Simulation summary

ordered Sn0.5Ge0.25Si0.25 in P63mc, hexagonal; BLYP; electronic density of states near the Fermi level (within about 0.4 eV) 0.214 states/eV per atom
Zn2Rh2Ba in I4/mmm, tetragonal, neutral missing barium atom, 25-atom supercell, referenced to the pure elements; r2SCAN meta-GGA; ΔE_f 3.53 eV
AlIn2N3 in P63mc, hexagonal, neutral missing aluminum atom, 48-atom simulation cell; DD-RSH-CAM; calculated largest eigenvalue gap in the neighborhood of the Fermi level 1.673 eV; calculated gap between the highest occupied and lowest unoccupied levels 1.673 eV; total magnetic moment per cell 3 Bohr magnetons; max. atomic spin moment m_s 0.762 Bohr magnetons
Zr7C2N5 in C2/m, monoclinic, neutral missing zirconium atom (site 3 of 4), 42-atom simulation cell; HSE06 hybrid DFT; electronic density of states near the Fermi level (within about 0.4 eV) 0.186 states/eV per atom